First-principles data

Formula & Case & Functional & Remark & Result \\
\hline
Si(100)-(2×1):Cl with one Cl on each dimer atom & etch step (*Si)2(*SiCl)SiCl + HCl(g) → (*Si)(*SiCl)SiCl2 + *SiH (HCl breaking the Si-Si back bond), 1.18 nm^2 surface supercell & rev-vdW-DF2//r2SCAN+rVV10 & r2SCAN+rVV10 missed its lab check on barriers & activation barrier (from the adsorbed state) 1.53 eV; transition-state energy (relative to the separated reactants) 1.39 eV; reverse barrier 1.23 eV; overall barrier (largest rise from any state to a later one) 1.53 eV \\
amorphous SiO2 with a methylated surface, used as a model of SiOCH, having 2.8 Si-CH3 and 1.4 OH per square nanometer & reaction O-H* + HfCp(OMe)3 → O-Hf(C5H5)(OMe)2* + MeOH (HfCp(OMe)3 = (cyclopentadienyl)trimethoxohafnium), simulation cell cross-section 1.45 nm² & optB88-vdW//r2SCAN+rVV10 & r2SCAN+rVV10 missed its lab check on barriers; one patch of a glass that a learned potential made; the slab may have a lower form & activation barrier (from the adsorbed state) 0.23 eV; transition-state energy (relative to the separated reactants) -1.01 eV \\
amorphous Ta2O5 surface bearing 4.7 OH groups per nm² & reaction O-H* + AlMe2Cl → O-AlMeCl* + CH4 (first ligand exchange), periodic surface cell, 1.27 nm² & ωB97M-V//r2SCAN+rVV10 & r2SCAN+rVV10 missed its lab check on barriers; one patch of a glass that a learned potential made; other bonds change too & activation barrier (from the adsorbed state) 0.83 eV \\
H-covered 4H-SiC(11-20) & reaction SiH2(g) + H* → SiH3* (insertion in a surface bond) at a surface Si atom, periodic surface cell, 1.07 nm² & rev-vdW-DF2//r2SCAN+rVV10 & not checked against measurements & activation barrier (from the adsorbed state) 0.09 eV; reverse barrier 1.55 eV \\
bare TiN(100) & reaction BuCHCH2 → C6H11* + H* (by C-H scission, with the H going to the surface's N; BuCHCH2 = 1-hexene), 1.16 nm² cell & RPBE//r2SCAN+rVV10 & r2SCAN+rVV10 missed its lab check on barriers; crowded by its periodic images & activation barrier (from the adsorbed state) 1.34 eV \\
Ge(111) with one Cl bonded to every outermost Ge atom & etch step (*Ge)GeCl3 → *GeCl + GeCl2(g) (GeCl2 leaving; once the site has reacted with 2 HCl), 1.25 nm^2 surface supercell & HSE06-D3(BJ)//r2SCAN+rVV10 & r2SCAN+rVV10 missed its lab check on barriers; includes the strain of a crowded layer; its electronic state is in doubt & activation barrier 0.47 eV; reverse barrier (from the adsorbed products) 0.82 eV; overall barrier (largest rise from any state to a later one, desorption included) 0.47 eV \\
a-HfO2 with an OH site density of 6.7 sites/nm² & reaction [C5H7O2]* + Hf(OtBu)4 → OtBu* + [C5H7O2]Hf(OtBu)3* (Hf(OtBu)4 = tetrakis(tert-butoxo)hafnium) at a full inhibitor layer of acetylacetone (enol) (bound by Hacac + OH* → C5H7O2* + H2O; 3.3 per nm²), less one molecule per cell,, simulation cell cross-section 1.19 nm² & optB88-vdW//r2SCAN+rVV10 & not checked against measurements; an unconfirmed saddle; crowded by its periodic images; one patch of a glass that a learned potential made & activation barrier (from the adsorbed state) 1.84 eV \\
bare rutile TiO2(110) & etch step CH2F2(g) → CH2F (on 1 O and 1 Ti) + F (on 1 Ti) (CH2F2 breaking its C-F bond), 1.15 nm² cell & HSE06-D3(BJ)//r2SCAN+rVV10 & not checked against measurements; sensitive to the slab's thickness & activation barrier (from the adsorbed state) 1.65 eV; transition-state energy (relative to the separated reactants) 0.99 eV; reverse barrier 2.84 eV; overall barrier (largest rise from any state to a later one) 1.65 eV \\
ZrSiO4 glass & reaction Si-O + H2O → Si-OH + H-O of one molecule with one Si-O bond, breaking one 1.62 Å bond picked to give a low-energy product, where the target Si has 4 bonds to O and the outgoing O has 1 to Si and 2 to Zr, the breaking one meeting the others at 90° and 171° & r2SCAN+rVV10 & barely checked against measurements; a learned potential made the glass; other bonds change too; probably about 0.2 eV too low, to judge by coupled cluster on molecules; the search is unsure in glasses with a metal; includes the molecule's move from another atom, where it may react more easily; the attacked bond doesn't fully break; a higher saddle may lie on the way & activation barrier (from the molecule's lowest state beside the bond) 0.93 eV \\
a-SiCN:H with 39 at.% H (modeled as Si36N22C28H54) & reaction Si-H + NH3 → Si-NH2 + H2 of one molecule with one Si-H bond, for one typical Si–H bond of length 1.49 Å, with Si bound to 2 H and 2 C and the departing H bound to 1 Si & PBE0-D3(BJ) on r2SCAN+rVV10 geometries & barely checked against measurements; the glass is a bond-switching model; probably about 0.2 eV too low, to judge by coupled cluster on molecules & activation barrier (from the molecule's lowest state beside the bond) 1.91 eV \\
Cu2O(100) with 5.6 bridging OH per nm² (a model of copper's native oxide) & reaction O-H* + HfCpCl3 → O-Hf(C5H5)Cl2* + HCl (HfCpCl3 = trichloro(cyclopentadienyl)hafnium), 1.43 nm² cell & r2SCAN+rVV10 & this method missed its lab check on barriers; includes a rearrangement of the surface & activation barrier (from the adsorbed state) 0.75 eV \\
Rh(111) clean surface & reaction O2 → O* + O* (dissociative adsorption), periodic surface cell, 0.99 nm² & r2SCAN+rVV10 & this method missed its lab check on barriers; r2SCAN+rVV10's magnetism here may be an artefact & activation barrier (from the adsorbed state) 0.19 eV; transition-state energy (relative to the separated reactants) -1.47 eV; reverse barrier 2.99 eV \\
otherwise clean GaAs(110) & reaction AsH2* → AsH* + H* (decomposition of an adsorbed fragment; the group's H moves to a surface As atom that is three or more bonds from its site, and its As atom bonds to a surface As atom that is three or more bonds from its site) at two bonded surface atoms (Ga-AsH2 and As-H), 1.35 nm² cell & HSE06-D3(BJ)//r2SCAN+rVV10 & r2SCAN+rVV10 missed its lab check on barriers; a lower path may exist & activation barrier 1.71 eV; reverse barrier 0.07 eV \\
H-covered Al0.25Ga0.75N(0001) & reaction H* + H* → H2(g) (recombinative desorption) at two neighbouring top atoms (Ga-H and Ga-H), H on three top atoms in four, 1.04 nm² cell & r2SCAN+rVV10 & this method missed its lab check on barriers; one random arrangement of the alloy & activation barrier 2.53 eV; reverse barrier (from the adsorbed products) 0.38 eV \\
Al2O3 glass & reaction Al-O + H2S → Al-SH + H-O of one molecule with one Al-O bond, one representative bond, d(Al–O) = 1.75 Å, forming ∠Al–O–Al = 123° and 132°, attacked Al bound to 4 O, leaving O to 3 Al & PBE0-D3(BJ) on r2SCAN+rVV10 geometries & barely checked against measurements; a learned potential made the glass; other bonds change too; probably about 0.2 eV too low, to judge by coupled cluster on molecules; the search is unsure in glasses with a metal; includes the molecule's move from another atom, where it may react more easily; the attacked bond doesn't fully break & activation barrier (from the molecule's lowest state beside the bond) 1.76 eV \\
otherwise H-covered Si(110) & reaction F* + H* → HF(g) (recombinative desorption) at two bonded surface atoms (Si-F and Ge-H), 1.25 nm² cell & rev-vdW-DF2//r2SCAN+rVV10 & r2SCAN+rVV10 missed its lab check on barriers & activation barrier 2.56 eV; reverse barrier (from the adsorbed products) 0.23 eV; overall barrier (largest rise from any state to a later one, desorption included) 2.56 eV \\
amorphous organosilicate dielectric (SiCOH) averaging 0.67 methyl groups per silicon atom (simulated as Si27C18O45H54) & reaction Si-CH3 + H2S → Si-SH + CH4 of one molecule with one Si-CH3 bond, bond with min. E_TS among those tested & rev-vdW-DF2 on r2SCAN+rVV10 geometries & barely checked against measurements; the glass is a bond-switching model; probably about 0.2 eV too low, to judge by coupled cluster on molecules & activation barrier (from the molecule's lowest state beside the bond) 2.08 eV \\
clean Cu(110) surface & reaction BuSH → SH* + C4H9* (BuSH = butanethiol), simulation cell cross-section 1.08 nm² & rev-vdW-DF2//r2SCAN+rVV10 & r2SCAN+rVV10 missed its lab check on barriers & activation barrier (from the adsorbed state) 1.04 eV; transition-state energy (relative to the separated reactants) -0.02 eV \\
H-precovered In0.25Ga0.75N(0001), reaction site excepted & reaction CH3* + H* → CH4(g) (recombinative desorption) at two neighbouring top atoms (Ga-CH3 and Ga-H), H coverage of 3/4 monolayer, surface supercell of 1.11 nm² & RPBE//r2SCAN+rVV10 & r2SCAN+rVV10 missed its lab check on barriers; one random arrangement of the alloy & activation barrier 2.28 eV; reverse barrier (from the adsorbed products) 0.91 eV \\